Calculated properties

ScOBr (scandium oxybromide) (space group #59), two-dimensional structure, thickness 1 layer
functional: DFT-LDA
ionisation energy: 7.4 eV

Sr2CuSi (space group #160), neutral silicon vacancy, 28-atom supercell, referenced to the pure elements
functional: OFR2
remark: doubtful: it includes the strain energy of another functional's geometry
defect formation enthalpy ΔHf: 1.9 eV

ordered Ba0.25Sr0.5Ca0.25S (space group #65)
functional: TPSS
remark: doubtful: it includes the strain energy of another functional's geometry
energy of mixing ΔE_mix (reference states: Sr3CaS4 and Ba3CaS4, both in space group Cmmm): -1.762 meV atom⁻¹

MoSi2-type Ti2Pd (space group I4/mmm), W substituting for Pd, 1 in 9
functional: r2SCAN meta-GGA
DOS within ~0.4 eV of EF: 0.748 states/eV per atom

ordered Cs0.5K0.5ClF (space group #107), neutral chlorine vacancy (5-fold site), calculated in a cell of 30 atoms
functional: GAM
computed largest energy gap near the Fermi level: 1.768 eV
computed energy separation between the highest filled and lowest empty states: 1.097 eV

(100) Sr3GeO surface (space group #62), 10.6 Å thick
functional: HISS+SOC
electron affinity χ: 1.6 eV

(100) Sr3Al2SnGe surface (space group #44), 8.7 Å thick
functional: r2SCAN meta-GGA
computed Eg: 0.0 eV

(010) NaAuSe2 surface (space group #14), 4.2 Å thick
functional: r2SCAN meta-GGA
ionisation energy: 4.9 eV

Sr2Ir2InSi (space group #99), neutral iridium-on-indium antisite defect, 24-atom supercell, referenced to the pure elements
functional: r2SCAN meta-GGA
defect formation enthalpy ΔHf: 1.3 eV

In2PbF4 (space group #139)
functional: LDA (VWN)
me*: 0.29 m_e

(001) HfGe surface (space group #225), 5.4 Å thick
functional: r2SCAN meta-GGA
remark: doubtful
work function: 4.5 eV

(001) Co2Pd6Ni surface (space group #69), 11.4 Å thick
functional: r2SCAN meta-GGA
surface energy σ: 1.8 J/m2

Sc5Sn2Sb (space group I4/mcm), neutral Sc vacancy (14-fold site), 32-atom cell, from the pure elements
functional: HSE06 hybrid DFT
remark: doubtful: it includes the strain energy of another functional's geometry
defect formation enthalpy ΔHf: 1.6 eV

SrPbO2 (space group P4/mmm)
functional: HSE06 hybrid DFT
computed Eg: 0.8 eV

PtPd3Sb (space group #12), neutral antimony vacancy, calculated in a cell of 30 atoms
functional: HSE06 hybrid DFT
DOS within ~0.4 eV of EF: 0.475 states/eV per atom

Pb4Se3Te (space group C2/m), neutral Te-on-Pb antisite (site 1 of 5), 32-atom cell, from the pure elements
functional: GGA-PBEsol
defect formation enthalpy ΔHf: 1.8 eV

D022 tantalum trialuminide, silver incorporated on the tantalum sublattice, 1 out of 9
functional: r2SCAN-L
remark: doubtful: it includes the strain energy of another functional's geometry
substitution energy: 2.3 eV

(110) Ti4TaRu3Al2 surface (space group #99), 4.3 Å thick
functional: BEEF-vdW
computed Eg: 0.0 eV

stannite Cu2CdSiTe4 (space group I-42m)
functional: r2SCAN meta-GGA
length of lattice vector a: 6.151 Å
lattice parameter c: 11.84 Å
experiment: a = 6.12, c = 11.79 Å (tetragonal)

Mg4SnTeSe4 (space group #8)
functional: PET-OMat-S (machine-learned potential)
remark: doubtful: the cell and its end members may not have kept one structure
energy of mixing ΔE_mix (reference states: Mg4SnTe5 and Mg4SnSe5, both in space group Imm2): 10.08 meV atom⁻¹

ordered PbSe0.375Te0.625 (space group #10)
functional: r2SCAN meta-GGA
harmonic mean of the directional hole effective masses: 0.125 m_e
median optical excitation energy: 2.456 eV

HfCo3Al2 (space group #164), neutral hafnium vacancy, calculated in a cell of 36 atoms
functional: r2SCAN meta-GGA
remark: doubtful
average outward relaxation of the first-neighbor shell around the defect: -0.110 Å
maximum atomic displacement in the host lattice: 0.124 Å

IrRhCo2 (space group #119)
functional: vdW-DF-cx
DOS within ~0.2 eV of EF: 1.485 states/eV per atom
mean carrier speed at the Fermi energy: 3.048 10⁵ m/s
spin polarization near the Fermi level: -8.36 %
largest single-site spin moment (m_max): 1.224 μ_B

AgSnBi (space group #107)
functional: r2SCAN meta-GGA
remark: doubtful
mean carrier speed at the Fermi energy: 8.335 10⁵ m/s

TiMo2CrC4 (space group #25)
functional: r2SCAN meta-GGA
magnetic moment per atom: 0.1 Bohr magnetons per atom

(010) Ca6Zn5Ga surface (space group #65), 22.9 Å thick
functional: HSE06 hybrid DFT
computed Eg: 0.0 eV

(100) CsTiSeS2 surface (space group #2), 21.5 Å thick
functional: r2SCAN meta-GGA
electron affinity χ: 4.1 eV

BaH5O3Cl (space group #129), lutetium incorporated on the barium sublattice, 1 out of 4
functional: MACE-MPA-0+D3(BJ) (machine-learned potential)
substitution energy: 0.8 eV

(100) BaBF5 surface (space group #31), 5.0 Å thick
functional: PBEsol+D3
electron affinity χ: 1.1 eV

Rb2SbF5 (rubidium pentafluoroantimonate) (space group #63)
functional: DFT-LDA
remark: doubtful: it includes the strain energy of another functional's geometry
formation enthalpy: -2.7 eV atom⁻¹

Ba2Pt3AgSn4 (space group #115), neutral tin-on-platinum antisite defect (5-fold site), 30-atom supercell, referenced to the pure elements
functional: r2SCAN+SOC
remark: doubtful: it includes the strain energy of another functional's geometry
defect formation enthalpy ΔHf: 1.2 eV

ordered Cd0.25Zn0.75S0.25Te0.75 (space group #6), iodine incorporated on the tellurium sublattice (site 3 of 6), 1 out of 12
functional: PET-OMat-S (machine-learned potential)
substitution energy: 0.4 eV